Simulation summary

- silanol-terminated SiO2 (α-cristobalite, (101) face) with 4.9 single ≡Si–OH sites per nm², C atom (in C12H14O3Y; bonded to H, O, 2 C and Y) of the adsorbed product of the step O-Y(MeCp)2* + O3 → O-Y(MeCp)(MeCpO3)* (earlier: Y(MeCp)3 binds at O-H and loses MeCp as MeCpH), coverage 0.61 per nm²: r2SCAN ΔSCF on r2SCAN+rVV10 geometries (remark: its lab check passed, but had no case like this; the product may have lower forms) BE(C 1s) relative to E_vac of the surface prior to adsorption (single-line experimental calibration) 291.59 eV
- hydroxylated α-Al2O3(0001) (15.3 bridging OH/nm²), gain peak (mostly the O-H stretch of hydrogen-bonded OH bonded to two Al and Hf) in the infrared difference spectrum (after less before, reacting groups only, field normal to the surface, 20 cm-1 line width) of the step O-H* + O-Hf(OH)3* → (O)2Hf(OH)2* + H2O (earlier: HfCl4 binds at O-H and loses Cl as HCl, then H2O replaces the grafted group's Cl with OH, releasing HCl (three times)), 1.4 nm² cell: r2SCAN+rVV10 (remark: not checked against measurements; the product may have lower forms) increase in I_IR per cell, reported as one line of the same peak amplitude 1.1 km/mol
- hydroxylated monoclinic HfO2(-111), with 2.3 terminal OH and 2.3 bridging OH per nm², Cl atom (bonded to Hf of the surface) of intact adsorbed SiMe2Cl2, coverage 0.76 per nm²: HSE06 ΔSCF on r2SCAN+rVV10 geometries (remark: its lab check passed, but had no case like this; partly dissociated, with a bond stretched by over 18%; at best metastable, as a reacted form is lower) BE(Cl 2p3/2) relative to E_vac of the surface prior to adsorption (single-line experimental calibration) 203.16 eV